First-principles data

* Mn2OSe (space group I-42d, tetragonal), cell parameters taken from Zn2OSe: PBEsol+DMFT largest persistent d-electron local moment in the paramagnet 4.751 μ_B, max. instantaneous d moment 4.777 μ_B